DFT results

| Compound | Symmetry | Theory | Remark | Result |
|---|---|---|---|---|
| tetragonal CaTiN2 | P4/nmm | DFT-r2SCAN | - | volumetric mass density 3.58 g cm⁻³; energy above the lowest-energy combination of other phases -92 meV per atom; cohesive energy of the solid 5.73 eV/atom |
| orthorhombic TlCuHfSe3 | Cmcm | DFT-r2SCAN | - | formation energy -1.00 eV/atom |
| RbLiPb2Te3 | R3m | r2SCAN+rVV10 | - | volumetric mass density 6.14 g cm⁻³; energy above the lowest-energy combination of other phases 30 meV per atom; cohesive energy of the solid 3.10 eV/atom |
| cubic AgCd | Fd-3m | a learned potential, harmonic, on a structure that the potential relaxed and DFT didn't | - | minimum optical mode frequency at Γ from a machine-learning force field (MLFF, imaginary modes negative) 104 cm-1; highest zone-centre mode wavenumber from an ML force field neglecting LO/TO splitting 143 cm-1; lowest phonon frequency at cell-doubling wavevectors from a machine-learning potential (negative if imaginary) -30 cm-1; most negative phonon frequency (MLIP, 0 if no imaginary modes) -30 cm-1; maximum phonon frequency (machine-learning potential) 163 cm-1 |
| orthorhombic Ca3Ge3H2 | Cmcm | r2SCAN+rVV10 | - | magnetic moment per atom 0.00 μB per atom |
| SrS3 | P-421m | PBEsol, harmonic | - | minimum PBEsol ω_opt at Γ (< 0 if imaginary) 92 cm-1; ω_max(Γ) (PBEsol, no NAC) 451 cm-1; PBEsol-calculated frequency of the lowest-lying cell-doubling phonon (negative for an unstable mode) 46 cm-1; GGA-PBEsol frequency of the leading phonon instability (negative, 0 if absent) 0 cm-1; highest phonon frequency calculated with PBEsol 455 cm-1; average phonon wavenumber in GGA-PBEsol 196 cm-1 |
| cubic Cs3Na3Lu2F12 | Ia-3d | DFT-r2SCAN | - | volumetric mass density 4.37 g cm⁻³; energy above the lowest-energy combination of other phases 64 meV per atom; cohesive energy of the solid 4.74 eV/atom |
| cubic Zr4Tc3Pt | Im-3m | DFT-r2SCAN | - | Allen-Dynes logarithmic average frequency ω_ln calculated with the r2SCAN functional 17.9 meV; λ⟨ω²⟩ 88 meV² |
| CsCl-type CoGa | - | r2SCAN, for the best-conducting or the mean polarisation | above a zero of ε1 at 1.49 eV that is too damped to count | lowest plasmon energy for the electric field along the most conductive direction or averaged over directions 19.69 eV |
| trigonal SrHf2N3 | P-3m1 | DFT-PBEsol | - | electrical resistivity at 300 K 21.5 micro-ohm cm |
| Ba3Ga2Al3 | P63/mmc | r2SCAN+rVV10 | - | atomic volume 27.7 Å³/atom |
| cubic HfTc2Sb | Fm-3m | linear response in PBEsol | - | electron-phonon coupling strength 0.17 |
| Ba3AsN | P63/m | r2SCAN+rVV10 | without LO-TO splitting | highest phonon wavenumber at q = 0 (without LO–TO splitting) 470 cm-1 |
| tetragonal Hf4ZnP | I422 | DFT-r2SCAN | - | volumetric mass density 12.14 g cm⁻³; energy above the lowest-energy combination of other phases -13 meV per atom; cohesive energy of the solid 5.72 eV/atom; N(E_F) 0.78 per eV per atom |
| RbSrBi | Pnma | r2SCAN+rVV10 | - | atomic volume 43.2 Å³/atom |
| ZnSc2S4 thiospinel | - | DFT-r2SCAN | - | magnetic moment per atom 0.00 μB per atom |